First-principles data

Task: estimate the r2SCAN+rVV10 result for a-Sn$_{0.54}$Ga$_{0.23}$In$_{0.14}$Zn$_{0.09}$O$_{1.725}$ (remark: a learned potential made the glass).
Answer: gravimetric density 6.371 g/cc, Young's modulus 128 GPa, average cation coordination number 5.52, average nearest-neighbor bond length 2.044 Å and formation energy -1.80 eV/atom

Q: What does r2SCAN+rVV10 give for a-Si$_{0.69}$Li$_{0.26}$Zn$_{0.05}$O$_{1.56}$ (remark: a learned potential made the glass)?
A: The gravimetric density is 2.415 g/cc, the Young's modulus is 63.0 GPa, the average cation coordination number is 3.90, the average nearest-neighbor bond length is 1.731 Å and the formation energy is -2.82 eV/atom.